DFT results

Crystal; Symmetry; Case; Method; Formation energy [eV per atom]; lab value
trigonal Co₄PtP; P3m1; -; r2SCAN; -0.1; -
D019 titanium trialuminide; -; -; PBE; -0.3; TiAl3 (DO22, I4/mmm): formation enthalpy = -146.4 kJ/mol (298 K)
trigonal SrInC₆Se₂; P3; -; r2SCAN+rVV10; -0.6; -
monoclinic RbRuSe₂; C2/c; -; r2SCAN; -0.7; -
NiC6Bi2; R-3m; -; r2SCAN+rVV10; 0.1; -
half-Heusler LaPdBi; -; -; r2SCAN; -1.1; -
tetragonal CuThNTe; P4/nmm; -; r2SCAN+D4; -1.3; -
tetragonal BaCeTi₂O₆; P4/mmm; -; PBE; -3.1; -
NaTi2MoO6; Cm; -; r2SCAN+U; -2.7; -
orthorhombic Ba₂BeSe₂F₂; Ibam; -; r2SCAN+rVV10; -2.8; -
TlCo2SbO6; P-6c2; no spin; r2SCAN; -1.3; -
Na2CrOsO6; R-3; -; r2SCAN; -1.7; -
Cs3FeO4; Pnma; -; r2SCAN+U; -1.5; -
cubic AgPtO₃; Fd-3m; -; r2SCAN; -0.4; -
rhombohedral CsRbZrF₆; R3; -; r2SCAN; -3.6; -
hexagonal Ti₂NiAl₃; P6₃/mmc; -; r2SCAN; -0.5; -
EuLuSb; I4/mmm; -; r2SCAN; -1.0; -
tetragonal KRh₄As₃; P4/mmm; -; r2SCAN; -0.6; -
monoclinic LuYCl₆; C2; -; r2SCAN+rVV10; -2.6; -
D019 Ti₃Sn; P6₃/mmc; -; r2SCAN; -0.3; -
tetragonal CaNiGe; P4/nmm; -; r2SCAN; -0.6; -
orthorhombic Sr₂Mn₂O₅; Fmm2; -; r2SCAN+U; -2.5; -
Hf4N5I; P-3m1; -; PBE; -1.4; -
tetragonal pentaniobium trisilicide; I4/mcm; -; PBE; -0.7; formation enthalpy = -485.3 kJ/mol (298 K)
tetragonal Be₂SeS; I-42d; -; HSEsol; -1.1; -
Y4PdGa12; Im-3m; -; r2SCAN; -0.6; -
hexagonal Sc₅OsSb₃; P6₃/mcm; -; r2SCAN; -0.8; -
SnWO4; P3121; -; PBE; -1.9; SnWO4 (phase not stated): formation enthalpy = -1163 kJ/mol (298 K)
monoclinic CuNpO₄; P2₁/c; -; r2SCAN; -2.2; -
hexagonal YCuSn; P6₃mc; -; r2SCAN; -0.7; -
triclinic Li₂PdF₅; P-1; -; r2SCAN; -2.3; -
orthorhombic dibismuth triselenide; P2₁2₁2₁; -; r2SCAN+rVV10; -0.4; Bi2Se3 (R-3m): formation enthalpy = -33.45 kcal/mol (298 K, thermochemical measurement)